Computed values

## clean W(110), surface W atom (bonded to 10 W, and to N of the adsorbate; level with the adsorbate-free surface's top heavy atom) beside intact adsorbed trisilylamine, surface concentration Γ = 0.88 nm⁻²
r²SCAN on r²SCAN+rVV10 geometries results
remark: partly dissociated, with a bond stretched by over 18%; at best metastable, as a reacted form is lower
atoms-in-molecules (AIM) charge on W in the ground state: 0.34 e
net Bader charge of the core-ionized tungsten atom, core-hole charge included: -0.32 e